Computed values

Q: What does HSE06+D3 give for a 2D form of BiRhBr6 (C2) (1L)?
A: The calculated lowest direct band-gap energy E_dir is 2.854 eV.